r2SCAN meta-GGA gives an excess oxygen atom in a-Ru80P20 (in one cell, at the highest saddle of the easiest endless path, with nearby atoms Ru 1.99, Ru 2.02, Ru 2.03, Ru 2.20, Ru 2.32 Å away) (remark: a learned potential made the glass) a ν_imag of O, frozen host, lowest of three modes of 195 cm-1, a frequency of the second-lowest of the three oxygen vibrational modes with the host held fixed of 519 cm-1 and a highest of the three local vibrational mode (LVM) frequencies of O in the frozen host of 557 cm-1.